DFT results

crystal, symmetry, system, functional, remark, result
ordered In0.25Al0.75P, R3m, "neutral P vacancy (site 2 of 4), 32-atom cell", r2SCAN+D3(BJ)-ATM, "doubtful: the moment doesn't fit the electron count, so bands are partly filled on this k-mesh", net spin moment of the cell 0.778 μB; largest spin moment on one atom 0.071 μB
(100) SrAg3Ga surface, I4mm, 7.0 Å film, MS-B86bl, -, work function 3.58 eV
(001) Mg2CuAs2O8 surface, P-1, 18.6 Å film, HISS, -, electron affinity 4.43 eV
Pd6TeS5, R32, -, MS-PBEl, doubtful: it includes the strain energy of another functional's geometry, energy of formation -0.10 eV/atom